First-principles data

Formula; System; Method; Remark; Bader charge on Ir in the ground state [e]; Bader charge on core-ionised Ir, counting the hole's positive charge [e]; Full span of initial-state Ir 4f7/2 XPS shifts within the set of like atoms (highest − lowest) [eV]
bare (111)-oriented iridium surface; "surface Ir atom (bonded to 9 Ir, and to In of the adsorbate; level with the adsorbate-free surface's top heavy atom; one of 3 alike) beside the adsorbed product of the step InMe3 → InMe2* + Me*, adsorbed at an areal density of 0.98/nm²"; r2SCAN on r2SCAN+rVV10 geometries; the product may have lower forms; -0.16; -0.30; 0.07